Task: estimate the r2SCAN+U result for BiCrSbO6 (No. 102) (temp. 600 K).
Answer: κL along a 4.2 W/(m K), κL along b 4.2 W/(m K) and lattice part of the thermal conductivity along c 3.9 W/(m K)

Q: What does HSE06 + SOC give for mobile electrons in Sr2(O2)F2 (No. 12)?
A: The S (300 K, doping 1e+18 cm⁻³) is -596 μV/K, the S (300 K, doping 1e+19 cm⁻³) is -399 μV/K, the S (300 K, doping 1e+20 cm⁻³) is -212 μV/K and the S (300 K, doping 1e+21 cm⁻³) is -80 μV/K.

Q: What does HSE06 + SOC give for Ba3SrSi2 (No. 26)?
A: The 300 K conductivity-to-relaxation-time ratio (undoped) is 1.1e-05 ×10¹⁸ per Ω m s, the 600 K conductivity-to-relaxation-time ratio (undoped) is 0.011 ×10¹⁸ per Ω m s and the 900 K conductivity-to-relaxation-time ratio (undoped) is 0.15 ×10¹⁸ per Ω m s.

Task: estimate the HSE06 + SOC result for mobile electrons in MgPt(BO3)2 (No. 148).
Answer: S (900 K, doping 1e+18 cm⁻³) -861 μV/K, S (900 K, doping 1e+19 cm⁻³) -663 μV/K, S (900 K, doping 1e+20 cm⁻³) -464 μV/K and S (900 K, doping 1e+21 cm⁻³) -265 μV/K

Task: estimate the r2SCAN + SOC result for mobile electrons in GeB3 (No. 74).
Answer: largest ratio of power factor to scattering time at 300 K 11 ×10¹⁰ W/(m K² s), largest ratio of power factor to scattering time at 600 K 22 ×10¹⁰ W/(m K² s) and largest ratio of power factor to scattering time at 900 K 32 ×10¹⁰ W/(m K² s)

Task: estimate the r2SCAN+rVV10 result for SrAl2Te4 (P4/nbm) (at 300 K).
Answer: phonon frequency below which 50% of the heat is carried for a grain size of 100 nm 47 cm-1 and phonon frequency below which 90% of the heat is carried for a grain size of 100 nm 312 cm-1

Task: estimate the DFT (r2SCAN) result for barium zinc diphosphate (No. 2) (temp. 300 K).
Answer: third- to second-order force ratio F3/F2 in percent at classical thermal displacements 13, Γ_4ph as a percentage of Γ_total for heat-carrying phonons 15 and coherences' conductivity κC as a percentage of total lattice thermal conductivity 16

Task: estimate the r2SCAN+U result for Cr(SeO3)F (No. 2) (temp. 300 K).
Answer: intragranular κ_lat along the a axis (grain size 100 nm) 5.6 W/(m K), lattice thermal conductivity along the b axis within a single 100 nm grain 5.9 W/(m K) and c-axis κph within one 100 nm crystallite 5.8 W/(m K)